Formula; System; Method; IAO charge on Cr [e]; Intrinsic atomic orbital charge on the acetylacetonate ligand [e]; Average net charge per water ligand from IAO population analysis [e]; IAO fragment charge of the hydroxido ligand [e]; Most positive IAO partial charge among the hydrogen atoms [e]; Spin density condensed to the chromium atom
aqueous species Cr(C5H7O2)(OH)(H2O)3⁺; "octahedral, quartet, ligand bound by 2 carbonyl O; ligand, in any protonation state: acetylacetonate"; ωB97M-V/SMD//B3LYP-D4 with no outer waters; 1.51; -0.41; 0.16; -0.57; 0.442; 2.91